Computed values

crystal	system	method	remark	log10 of the attempt frequency for reaction from the adsorbed state in s⁻¹ at 250 °C	lg(k/s⁻¹) for the reaction starting from the adsorbed state, 250 °C
clean Ru(0001) surface	reaction [C4H9S]* + Ru(PhEt)(Et-chd) → [C4H9S]Ru(PhEt)* + Et-chd (Ru(PhEt)(Et-chd) = (1-ethyl-1,4-cyclohexadiene)(ethylbenzene)ruthenium) at a full inhibitor layer of butanethiol (bound by BuSH → C4H9S* + ½ H2; 5.7 per nm²), less one molecule per cell,, 1.57 nm² supercell, gas pressure 10 Pa	transition-state theory on r2SCAN+rVV10	not checked against measurements; a structure isn't fully relaxed; from a constrained structure, not a true saddle; its electronic state is in doubt; with estimated vibrations	15.0	-33.9